Computed values

compound & system & theory & remark & result \\
\hline
gaseous Mo(allyl) & name: (allyl)molybdenum & G0W0@ωB97X-D3(BJ)//ωB97X-D3(BJ) & not checked against measurements & binding energy of occupied level 7 (counted from the highest, with levels of like energy grouped) 8.8 eV; binding energy of occupied level 8 (counted from the highest, with levels of like energy grouped) 10.1 eV; binding energy of occupied level 9 (counted from the highest, with levels of like energy grouped) 12.3 eV; binding energy of occupied level 10 (counted from the highest, with levels of like energy grouped) 12.9 eV; binding energy of occupied level 11 (counted from the highest, with levels of like energy grouped) 13.8 eV; binding energy of occupied level 12 (counted from the highest, with levels of like energy grouped) 15.4 eV \\
gaseous Cu(NHMe) & name: (methylamido)copper & G0W0@ωB97X-D3(BJ)//ωB97X-D3(BJ) & not checked against measurements & binding energy of occupied level 7 (counted from the highest, with levels of like energy grouped) 14.1 eV; binding energy of occupied level 8 (counted from the highest, with levels of like energy grouped) 15.0 eV; binding energy of occupied level 9 (counted from the highest, with levels of like energy grouped) 20.6 eV; binding energy of occupied level 10 (counted from the highest, with levels of like energy grouped) 25.6 eV \\
gaseous NbBr3 & name: niobium tribromide & G0W0@ωB97X-D3(BJ)//ωB97X-D3(BJ) & not checked against measurements & binding energy of occupied level 7 (counted from the highest, with levels of like energy grouped) 11.8 eV; binding energy of occupied level 8 (counted from the highest, with levels of like energy grouped) 12.4 eV; binding energy of occupied level 9 (counted from the highest, with levels of like energy grouped) 12.6 eV; binding energy of occupied level 10 (counted from the highest, with levels of like energy grouped) 13.1 eV; binding energy of occupied level 11 (counted from the highest, with levels of like energy grouped) 23.9 eV; binding energy of occupied level 12 (counted from the highest, with levels of like energy grouped) 24.4 eV \\
gaseous SiF(OMe)3 & name: fluorotrimethoxysilane & G0W0@ωB97X-D3(BJ)//ωB97X-D3(BJ) & - & binding energy of occupied level 7 (counted from the highest, with levels of like energy grouped) 16.0 eV; binding energy of occupied level 8 (counted from the highest, with levels of like energy grouped) 16.1 eV; binding energy of occupied level 9 (counted from the highest, with levels of like energy grouped) 17.1 eV; binding energy of occupied level 10 (counted from the highest, with levels of like energy grouped) 17.2 eV; binding energy of occupied level 11 (counted from the highest, with levels of like energy grouped) 18.7 eV \\
gaseous Zr(OiPr)3 & name: triisopropoxozirconium & G0W0@ωB97X-D3(BJ)//ωB97X-D3(BJ) & not checked against measurements & binding energy of occupied level 7 (counted from the highest, with levels of like energy grouped) 13.7 eV; binding energy of occupied level 8 (counted from the highest, with levels of like energy grouped) 14.7 eV; binding energy of occupied level 9 (counted from the highest, with levels of like energy grouped) 15.3 eV; binding energy of occupied level 10 (counted from the highest, with levels of like energy grouped) 16.1 eV; binding energy of occupied level 11 (counted from the highest, with levels of like energy grouped) 19.0 eV; binding energy of occupied level 12 (counted from the highest, with levels of like energy grouped) 19.2 eV \\
gaseous AlCl(OMe) & name: chloro(methoxo)aluminium & G0W0@ωB97X-D3(BJ)//ωB97X-D3(BJ) & not checked against measurements & binding energy of occupied level 7 (counted from the highest, with levels of like energy grouped) 15.5 eV; binding energy of occupied level 8 (counted from the highest, with levels of like energy grouped) 15.7 eV; binding energy of occupied level 9 (counted from the highest, with levels of like energy grouped) 16.5 eV; binding energy of occupied level 10 (counted from the highest, with levels of like energy grouped) 22.5 eV; binding energy of occupied level 11 (counted from the highest, with levels of like energy grouped) 24.8 eV; binding energy of occupied level 12 (counted from the highest, with levels of like energy grouped) 30.8 eV \\
gaseous CrO2 & name: chromium dioxide & G0W0@ωB97X-D3(BJ)//ωB97X-D3(BJ) & not checked against measurements & binding energy of occupied level 7 (counted from the highest, with levels of like energy grouped) 13.3 eV; binding energy of occupied level 8 (counted from the highest, with levels of like energy grouped) 13.6 eV; binding energy of occupied level 9 (counted from the highest, with levels of like energy grouped) 13.7 eV; binding energy of occupied level 10 (counted from the highest, with levels of like energy grouped) 14.0 eV; binding energy of occupied level 11 (counted from the highest, with levels of like energy grouped) 27.4 eV; binding energy of occupied level 12 (counted from the highest, with levels of like energy grouped) 28.4 eV \\
gaseous TMDSO & name: 1,1,3,3-tetramethyldisiloxane & G0W0@ωB97X-D3(BJ)//ωB97X-D3(BJ) & - & binding energy of occupied level 7 (counted from the highest, with levels of like energy grouped) 14.0 eV; binding energy of occupied level 8 (counted from the highest, with levels of like energy grouped) 14.3 eV; binding energy of occupied level 9 (counted from the highest, with levels of like energy grouped) 14.6 eV; binding energy of occupied level 10 (counted from the highest, with levels of like energy grouped) 15.0 eV; binding energy of occupied level 11 (counted from the highest, with levels of like energy grouped) 16.0 eV; binding energy of occupied level 12 (counted from the highest, with levels of like energy grouped) 18.1 eV \\